Simulation summary

| formula | space group | system | method | result |
|---|---|---|---|---|
| Ga4AlNP4 | P1, #1 | - | PBEsol | hole mass (harmonic mean over directions) 0.289 m_e |
| InTi2N | R3m, #160 | biaxial ε∥ = -3%, (11-20) plane | PBEsol | volume 13.5 Å³/atom |
| AgSrTeCl | P4/nmm, #129 | - | PBEsol | formation energy -1.39 eV/atom |
| Ni6PdPt2Fe3 | Pmm2, #25 | - | r2SCAN | magnetic moment 1.27 μB/atom |